Simulation summary

compound	system	functional	remark	result
wet-etch step in which aqueous F⁻ breaks the Si-O bond of the SiO2 cluster model SiF3-OSi(OH)3	with 4 extra explicit water molecules and 1 M etchant, via an associative route	ωB97M-V/SMD//B3LYP-D4	this method missed its lab check; the change with temperature is unreliable	free energy of activation ΔG_act (80 °C, max. rise from reactants or any prior minimum) 42.1 kJ mol⁻¹; log10 of the Eyring rate constant per bond (s⁻¹) at 80 °C and 1 M etchant 6.6
SiF2-NH Si-N bond of the silicon nitride model ring SiF2NH(SiH2NH)3 broken by HF with H3O⁺ in water	with 3 extra water molecules treated explicitly, 1 mol L⁻¹ preassembled etchant, via an associative pathway	ωB97M-V/SMD//B3LYP-D4	this method missed its lab check; the change with temperature is unreliable; another path, with a much lower barrier, may be taken instead; ωB97M-V's Si-N barriers are far below those from measured etch rates	free energy of activation ΔG_act (80 °C, max. rise from reactants or any prior minimum) 44.4 kJ mol⁻¹; log10 of the per-bond transition state theory rate in s⁻¹ at 80 °C with 1 M preformed etchant complex 6.3
B-O bond breaking by aqueous H3PO4 etchant in a B(OH)2-OSi(OH)3 cluster model of BSG (borosilicate glass)	with 6 extra explicit water molecules and 1 M etchant, via an associative route	ωB97M-V/SMD//B3LYP-D4	this method missed its lab check; the change with temperature is unreliable	free energy of activation ΔG_act (80 °C, max. rise from reactants or any prior minimum) 66.2 kJ mol⁻¹; log10 of the Eyring rate constant per bond (s⁻¹) at 80 °C and 1 M etchant 3.1; free energy of activation ΔG_act (160 °C, max. rise from reactants or any prior minimum) 83.6 kJ mol⁻¹; log10 of the Eyring rate constant per bond (s⁻¹) at 160 °C and 1 M etchant 2.9
the aqueous cleavage of the Si-Si bond of SiHF2-SiH3 (a cluster model of silicon) by NH2O⁻	3 further explicit waters, etchant at 1 mol/L, associative path	ωB97M-V/SMD//B3LYP-D4	this method missed its lab check; the change with temperature is unreliable	free energy of activation ΔG_act (80 °C, max. rise from reactants or any prior minimum) 50.3 kJ mol⁻¹; log10 of the Eyring rate constant per bond (s⁻¹) at 80 °C and 1 M etchant 5.4
Ge-H bond oxidation by H2O2 with F⁻ ions in aqueous solution, GeH(SiH3)2-H cluster model of SiGe	one-step oxidation by 1 molar preassociated etchant with 3 added explicit waters	ωB97M-V/SMD//B3LYP-D4	this method missed its lab check; the change with temperature is unreliable; B3LYP-D4 and ωB97M-V disagree, so the saddle may be misplaced; probably too high, as this functional overestimates saddles with a long O-O bond; ωB97M-V's barriers for Ge and SiGe are far above those from measured etch rates	free energy of activation ΔG_act (80 °C, max. rise from reactants or any prior minimum) 170.7 kJ mol⁻¹; log10 of the per-bond transition state theory rate in s⁻¹ at 80 °C with 1 M preformed etchant complex -12.4
the aqueous cleavage of the Ge-Se bond of GeH2(OH)-SeGeH3 (a cluster model of GeSe) by OH⁻	3 further explicit waters, etchant at 1 mol/L, direct path with no adduct	ωB97M-V/SMD//B3LYP-D4	this method missed its lab check; the change with temperature is unreliable	free energy of activation ΔG_act (80 °C, max. rise from reactants or any prior minimum) 52.6 kJ mol⁻¹; log10 of the Eyring rate constant per bond (s⁻¹) at 80 °C and 1 M etchant 5.1
aqueous oxidation of the Si-As bond of SiH2(OH)-AsH2 (a cluster model of arsenic-doped silicon) by H2O2 with NH3	multi-step oxidation pathway, 3 extra explicit waters, 1 mol L⁻¹ pre-associated etchant	ωB97M-V/SMD//B3LYP-D4	this method missed its lab check; the change with temperature is unreliable	free energy of activation ΔG_act (80 °C, max. rise from reactants or any prior minimum) 68.2 kJ mol⁻¹; log10 of the per-bond transition state theory rate in s⁻¹ at 80 °C with 1 M preformed etchant complex 2.8
Si–O bond cleavage in Si(OH)2F-OSi(OH)3 (a cluster model of SiO2) by HF2⁻ in aqueous solution	1 additional explicit water molecule(s), etchant 1 mol/L, associative pathway	ωB97M-V/SMD//B3LYP-D4	this method missed its lab check; the change with temperature is unreliable; with so few waters the barrier may be far off	free energy of activation ΔG_act (80 °C, max. rise from reactants or any prior minimum) 40.5 kJ mol⁻¹; log10 of the Eyring rate constant per bond (s⁻¹) at 80 °C and 1 M etchant 6.9